Computed values

When an O atom (neighbours Ga at 1.81 Å (which has 4 O), In at 2.14 Å (5 O), In at 2.17 Å (4 O); 3.38 Å from the defect) at an O vacancy (charge 0; the missing O was bonded to 3 In; nearest metals In at 1.8 Å, In at 2.0 Å, In at 2.5 Å, Zn at 3.4 Å and Ga at 3.5 Å) in amorphous In-Ga-Zn oxide (In:Ga:Zn = 2:3:1) (1 eV broadening, energy scale calibrated to ZnO's measured peak) is calculated with r2SCAN with half a core hole (remark: such values missed their lab check; a learned potential made the glass), the O K-edge XANES onset energy at σ = 0.25 Mb is 531.22 eV, the center of gravity of the O K-edge absorption from 528 to 548 eV is 539.09 eV, the position of the 1st of 3 absorption peaks at the O K edge is 537.5 eV, the photon energy of O K-edge absorption peak 2 of 3 is 542.9 eV and the O K-edge photoabsorption peak location (no. 3 of 3) is 546.8 eV.
We ran PBE0-D3(BJ)//ωB97X-D3(BJ) on the gas-phase reaction between MoOCl4 and H2S yielding the addition product Mo(OH)(SH)Cl4 (remark: not checked against measurements) and found that its ΔHr(T = 298 K) is 66.6 kJ/mol.
We ran r2SCAN+rVV10 on the reaction Ge-O + NH3 → Ge-NH2 + H-O of one molecule with one Ge-O bond in glassy GeO2 (at one typical 1.76 Å bond, attacked Ge bonded to O at 1.74, 1.75, 1.76 and 1.77 Å, leaving O bonded to 2 Ge at 126° to the bond) (remark: this method missed its lab check on reaction energies; a learned potential made the glass; other bonds change too; the attacked bond doesn't fully break) and found that its ΔGr (T = 25 °C, pi = 1 bar for every gas) is 0.58 eV, its ΔGr (T = 400 °C, pi = 1 bar for every gas) is 1.24 eV and its ΔGr (T = 900 °C, pi = 1 bar for every gas) is 2.08 eV.
We ran r2SCAN with HSE06 band edges on N_i in zircon (ZrSiO4) (atoms exchanged with reservoirs of the pure elements) (remark: a lower state may be missing; not checked against measurements) and found that its E_form (EF at midgap) is 5.11 eV and its equilibrium charge state for a mid-gap Fermi level is -1 e.
When monoclinic (P21/c) HfO2 with Eu on 18.8% of the cation sites and compensating vacancies on 4.69% of the O sites (stress-free, one quasi-random Hf26Eu6O61 cell) is calculated with LDA (remark: not checked against measurements; the polar phase is strongly distorted; a more distorted form of the stress-free polar phase is lower), the energy difference from the polar Pca2_1 phase, E − E(Pca2_1) is -29.3 meV per formula unit.
We ran PBE0-D3(BJ)/SMD//B3LYP-D4 on the breaking of the Hf-O bond in a cluster model of HfO2, Hf(OH)3-OHf(OH)3, on reaction with H3PO4 in the aqueous phase (1 further explicit water, etchant at 1 mol/L, an alternative to the lowest path found, a path on which the metal first binds the new group) (remark: this method missed its lab check; the metal has fewer neighbors than in many solids, so may react far more easily than its film; the metal may hold too few waters; ωB97M-V's barriers on metals are below measured ones; forms with a further bridge, which can be much lower, were left out) and found that its activation free energy at 25 °C (largest rise from the reactants or any earlier minimum) is 51.8 kJ/mol.
When the gas-phase insertion SiH(N(CH3)2)3 + GeH2 → CH3N(CH3)Si(GeH3)(N(CH3)2)N(CH3)CH3 is calculated with transition-state theory with Eckart tunneling on r2SCAN-D4//ωB97X-D3(BJ) (remark: the same calculation in ωB97M-V missed its lab check on rates; overstated, as the saddle lies below the reactants; may be far slower at low pressure), the log10 rate constant (cm3 molecule-1 s-1, 100 °C, high-P limit) is -9.5, the log10 rate constant (cm3 molecule-1 s-1, 200 °C, high-P limit) is -9.5, the log10 rate constant (cm3 molecule-1 s-1, 300 °C, high-P limit) is -9.6 and the log10 rate constant (cm3 molecule-1 s-1, 400 °C, high-P limit) is -10.0.
When Rh(CH2CHCH2)(CH2CHCH)* on Rh(100) is calculated with RPBE//rev-vdW-DF2 (remark: the same calculation in rev-vdW-DF2 missed its lab check), the formation energy w.r.t. Rh(s) + CH4(g) + H2(g) is 6.70 eV.
We ran r2SCAN on r2SCAN+rVV10 geometries on an N atom (in C4H13N2OSn; bonded to 2 C and Sn, and to Ga of the surface) of the adsorbed product of the step O-Sn(NMe2)3* + H2O → O-Sn(NMe2)2(OH)* + HNMe2 (earlier: Sn(NMe2)4 binds at O-H and loses NMe2 as HNMe2) on hydroxylated β-Ga2O3(010), with 5.8 terminal OH and 5.8 bridging OH per nm² (coverage 0.73 per nm²) (remark: the product may have lower forms) and found that its ground-state Bader charge of N is -1.25 e, its Bader charge of N with the core hole (hole charge included) is -1.19 e and its number of electrons gained by the adsorbate on core-hole formation from Bader analysis, which overestimates the charge transfer is 0.30.
We ran r2SCAN on HSE06 geometries on the Zr_Al–B_Al center in w-aluminum nitride (charge 0, spin 1/2, about C1 symmetry, nucleus: Al with 4 N at 1.87 to 1.91 Å, 3.03 Å from the atom with the most spin) and found that its ²⁷Al nuclear quadrupole coupling constant (NQCC) is -2.93 MHz and its Voronoi spin population of the atom is 0.013 electrons.
We ran r2SCAN molecular dynamics on the recoil ejection of W from the surface of O-modified W(110) (7.1 O nm⁻² added to the bare surface) (kick along the outward normal to W, 10 W-W and 2 W-O bonds to the surface, 1.15 Å below the highest atom, 0.85 nm² cell at 0 K, one trajectory at 14.09 eV recoil) and found that its mag. moment on the W (atomic spheres, 140.06 fs) is 4.25 μ_B, its mag. moment on the W (atomic spheres, 182.01 fs) is 4.38 μ_B, its mag. moment on the W (atomic spheres, 232.31 fs) is 4.50 μ_B and its mag. moment on the W (atomic spheres, 286.3 fs) is 4.52 μ_B.
We ran PBEsol on HSE06 geometries on the Sn_Si–Se_Si center in diamond cubic silicon (space group Fd-3m) (charge +1, spin 1/2, about C3v symmetry, nucleus: Se with 3 Si at 2.51 Å and 1 Sn at 2.71 Å, part of the defect, 2.51 Å from the atom with the most spin) (remark: probably depends on the cell's size) and found that its Voronoi spin population of the atom is 0.038 electrons.
We ran HSE06 on r2SCAN geometries on a Zn atom (bonded to 4 O at 1.90 to 2.00 Å) in amorphous InGaZnO_x (In/Ga/Zn molar ratio 1/3/6) (quenched sample no. 8, free of defects) (remark: such values missed their lab check; a learned potential made the glass) and found that its C_Q (e²qQ/h) of ⁶⁷Zn is -16.0 MHz.
We ran HSE06 on the F_O–Al_Ti center in rutile titanium dioxide (charge -1, spin 1/2, about C1 symmetry, nucleus: Ti with 6 O at 1.92 to 2.00 Å, 3.57 Å from the atom with the most spin, mean of 2 alike) (remark: hardly checked against measurements for such a metal; much of the isotropic part may be the PAW potential's error; the orbital term is left out, and may be large) and found that its smallest-magnitude principal value of the ⁴⁷Ti hyperfine tensor is -1.93 MHz, its principal titanium-47 hyperfine parameter of intermediate magnitude is -2.22 MHz, its largest-magnitude principal value of the ⁴⁷Ti hyperfine tensor is -3.29 MHz and its core correction A1c to the isotropic ⁴⁷Ti HFCC is 1.08 MHz.
We ran r2SCAN on a Ga atom (bonded to 4 O at 1.78 to 1.87 Å) in amorphous InGaZnO_x (In/Ga/Zn molar ratio 1/2/1) (quenched sample no. 5, free of defects) (remark: such values missed their lab check; a learned potential made the glass) and found that its ⁷¹Ga quadrupole coupling C_Q (eQV_zz/h) is 19.0 MHz and its η (EFG) is 0.86.
We ran PW6B95-D3(BJ)//ωB97X-D3(BJ) on the gas-phase oxidative addition TaHCp2 + GeH4 → TaH2(GeH3)Cp2 (remark: the same calculation in ωB97M-V missed its lab check on transition metals' reaction enthalpies; strong spin-orbit coupling is left out) and found that its ΔHr(T = 298 K) is -167.2 kJ/mol.
When interstitial H next to interstitial O in monoclinic HfO2 (space group P21/c) (net spin 1 μB at charge -2 and 0 μB at charge -3, in a metastable form at charge -3) is calculated with HSE06 (remark: one charge is never the lowest (negative U); the pair isn't bound at some charges; such energies were too low in their lab check), the vertical photoionization energy for electron emission from charge state -3 is 4.78 eV.
We ran transition-state theory on RPBE//r2SCAN+rVV10 on the etch step (*Ge)GeH2Cl + HF(g) + H2O(g) → *GeH + GeH2ClF(g) + H2O(g) (HF breaking the last Ge-Ge back bond, with H2O as the proton's relay) on hydrogen-terminated germanium (111) with one Ge-H bond per top-layer atom (1.25 nm² surface cell) (remark: r2SCAN+rVV10 missed its lab check on barriers; a barrierless path may exist) and found that its decadic logarithm of the barrier-crossing rate constant in s⁻¹ from the adsorbed state at 25 °C is -15.3, its decadic logarithm of the barrier-crossing rate constant in s⁻¹ from the adsorbed state at 250 °C is -4.2 and its decadic logarithm of the barrier-crossing rate constant in s⁻¹ from the adsorbed state at 600 °C is 1.6.
When a shorted capacitor of polar (Pca21) Hf0.5Zr0.5O2 (111) between Ru(0001) electrodes (6 cation planes thick, ordered alloy, hcp Ru strained to fit the film, abrupt single-domain model, polarization counted from cubic fluorite, with Nb in place of the metal of the electrode's first plane at its top interface, polarized away from the top interface, at the interface that the polarization points toward) is calculated with r2SCAN+rVV10 (remark: not checked against measurements), the areal density of contacts between oxygen in the film and ruthenium in the electrode is 6.6 per nm², the min. contact length (film O to electrode Ru) is 2.03 Å, the interatomic distance averaged over O(film)···Ru(electrode) contacts is 2.09 Å, the areal density of contacts between zirconium in the film and ruthenium in the electrode is 17.7 per nm², the min. contact length (film Zr to electrode Ru) is 2.92 Å and the interatomic distance averaged over Zr(film)···Ru(electrode) contacts is 3.37 Å.
We ran ωB97X-D3(BJ) on the reactant complex of the gas-phase protolysis Co(acac)2 + CH3OH → Co(CH3O)(acac) + Hacac (quartet; Hacac: acetylacetone (enol), acac: acetylacetonate) and found that its entropy relative to the separated reactants at 298 K and 1 bar is -144.5 J/(mol K), its net Hirshfeld charge on the first reactant moiety is -0.06 e and its spin density summed over the first reactant's atoms is 2.98.
We ran r2SCAN on a Ga atom (bonded to 4 O; 3.63 Å from the defect) at an O vacancy (charge 0; the missing O was bonded to 1 Ga and 3 Zn; nearest metals Ga at 1.4 Å, Zn at 2.0 Å, Zn at 2.4 Å, Zn at 2.5 Å and Ga at 3.4 Å) in amorphous Ga-Zn mixed oxide with a molar Ga-to-Zn ratio of 1:2 (remark: such values missed their lab check; a learned potential made the glass; includes a lasting rearrangement of the glass) and found that its ⁷¹Ga quadrupole coupling C_Q (eQV_zz/h) is 14.4 MHz and its η (EFG) is 0.29.
When NH2O⁻ attack on cluster-modeled low-k organosilicate (Si(OSiH3)(OH)2-CH3) in water with Si-C bond rupture (explicit solvation by 3 further H2O, 1 mol dm⁻³ etchant, by an associative mechanism) is calculated with LC-ωPBE-D3(BJ)/SMD//B3LYP-D4 (remark: this method missed its lab check; the change with temperature is unreliable; B3LYP-D4 and ωB97M-V disagree, so the saddle may be misplaced), the log₁₀(k_TST/s⁻¹) per bond (80 °C, [etchant] = 1 M) is -10.4.
We ran r2SCAN on cleavage fracture on (100) planes in Rh2Si (space group Pnma) (isostructural with Co2Si, b axis shortest and c longest, split between layers 0.72 Å apart to give two rhodium-terminated surfaces) and found that its cohesive stress at a rigid separation of 1.4 Å is 19.0 GPa, its cohesive stress at a rigid separation of 1.9 Å is 11.4 GPa, its cohesive stress at a rigid separation of 2.6 Å is 4.84 GPa and its cohesive stress at a rigid separation of 3.6 Å is 1.25 GPa.
We ran r2SCAN on vacancy-compensated Be-doped Hf0.5Zr0.5O2 in the antipolar Pbca structure, 3.12% Be on cation sites, 1.56% V_O on O sites (in-plane lattice fixed to the polar phase's (001) plane at +2% biaxial strain, most stable orientation of this phase, one Zr16Hf15BeO63 special quasirandom structure) (remark: not checked against measurements) and found that its total energy relative to the ferroelectric orthorhombic (Pca2_1) film is -15.5 meV per formula unit.
We ran HSE06 on an O vacancy defect near the interface of an amorphous Al2O3 film with a β-Ga2O3(-201) substrate (interface 1, depth 5.0 Å into a-Al2O3, 3 aluminum neighbors) (remark: one site in one model; one charge is only metastable; a lower structure may be missing; this method missed its lab check) and found that its thermodynamic transition level ε(+2/+1) relative to the β-Ga2O3 VBM is 4.99 eV, its transition level below conduction band of β-Ga2O3 (+2/+1) is -0.80 eV, its ε(+2/+1) − E_VBM, a-Al2O3 is 4.31 eV, its (+2/+1) charge transition level below the CBM of amorphous Al2O3 is 1.12 eV, its thermodynamic transition level ε(+2/0) relative to the β-Ga2O3 VBM is 4.53 eV and its transition level below conduction band of β-Ga2O3 (+2/0) is -0.34 eV.
We ran RPBE//rev-vdW-DF2 on the reaction chd* → cyclo[CH2CHCHCHCHCH]* + H* on Ru(0001) precovered with 1.3 cod per nm² (1.59 nm² cell, chd: 1,3-cyclohexadiene, cod: 1,5-cyclooctadiene) (remark: any barrier to entering the layer is left out) and found that its transition-state energy referenced to the vapor-phase reactant is -0.15 eV.
We ran binary-encounter-Bethe (BEB) theory on G0W0 levels//ωB97X-D3(BJ) on gaseous GaH2(PH3) (name: dihydrido(phosphine)gallium) (remark: not checked against measurements) and found that its electron energy at the ionization cross section maximum is 60 eV.
When a C atom (in C3H8N; bonded to 3 H and N; one of 2 alike) of reacted Hf(NEtMe)4 (split into C6H16HfN2 (on O and Si) and 2 × C3H8N (on Si)) on dried a-SiO2 with strained, exposed Si atoms and 1.4 free OH groups per nm² (θ = 0.69 nm⁻²) is calculated with HSE06 ΔSCF on r2SCAN+rVV10 geometries (remark: not checked against measurements; one small patch, and a learned potential made the glass; the surface is metastable, as it has a lower form; other products may be lower), the core-level shift of C 1s, referenced to C bonded to 3 H and N in isolated Hf(NEtMe)4, mean of 4 such atoms is 0.12 eV.
When Sn on C's site next to a vacancy of C in C (space group Fd-3m) (charge +1, spin 1/2, about C2h symmetry, nucleus: C with 4 C at 1.51 to 1.55 Å, 1.51 Å from the atom with the most spin, mean of 2 alike) is calculated with DD-PBE0 on HSE06 geometries, the carbon-13 contact hyperfine coupling is -8.13 MHz, the dipolar part of the ¹³C hyperfine interaction, (A∥ − A_iso)/2 is 0.78 MHz and the Voronoi spin population of the atom is 0.000 electrons.
We ran optB88-vdW//rev-vdW-DF2 on SiCl adsorbed on the Si-terminated Mo3Si(110) surface pre-covered by 11.8 O nm⁻² (surface cell area 1.35 nm²) (remark: the same calculation in rev-vdW-DF2 missed its lab check on clean surfaces; the surface itself rearranges; the layer rearranges into a higher form than its reference, and a lower one may exist; an adsorbed state may be short-lived; the layer has a lower arrangement that the search missed) and found that its ΔEf (vs. SiH4(g), HCl(g), H2(g)) is -0.55 eV.
When F-43m GaP containing 3.9×10²⁰ cm⁻³ of Be_Ga defects (1.56% of Ga sites) (neutral dopants in a periodic supercell, undoped r2SCAN lattice parameters, without SOC) is calculated with LAK on r2SCAN geometries (remark: not checked against measurements), the free-hole count per dopant is 1.
When gaseous Ru(MeCp)(dmpd) (name: (2,4-dimethylpentadienyl)(methylcyclopentadienyl)ruthenium) is calculated with G0W0@ωB97X-D3(BJ)//ωB97X-D3(BJ) (remark: not checked against measurements), the binding energy of the occupied level numbered 7 from the HOMO, degenerate sets counted once is 9.8 eV, the binding energy of the occupied level numbered 8 from the HOMO, degenerate sets counted once is 10.9 eV, the binding energy of the occupied level numbered 9 from the HOMO, degenerate sets counted once is 11.9 eV, the binding energy of the occupied level numbered 10 from the HOMO, degenerate sets counted once is 12.5 eV, the binding energy of the occupied level numbered 11 from the HOMO, degenerate sets counted once is 12.7 eV and the binding energy of the occupied level numbered 12 from the HOMO, degenerate sets counted once is 12.7 eV.